DFT results

- Al1 Co1 Cu2 (C2/m, monoclinic), (010) face, 5.4 Å thick film: r2SCAN surface energy 1.97 J m-2